Q: What does PBEsol on HSE06 geometries give for the zinc-vacancy pair (Zn$_{Sn}$–V$_{O}$) in rutile tin dioxide (P4$_2$/mnm, No. 136) (charge +1, spin 1/2, about Cs symmetry, nucleus: Sn with 6 O at 2.06 to 2.08 Å, 4.82 Å from the atom with the most spin, mean of 2 alike) (remark: the isotropic part lacks core polarization)?
A: The Fermi contact term of the ¹¹⁹Sn hyperfine interaction is 23.1 MHz and the anisotropic ¹¹⁹Sn hyperfine coupling constant b (A∥ = a + 2b) is -0.25 MHz.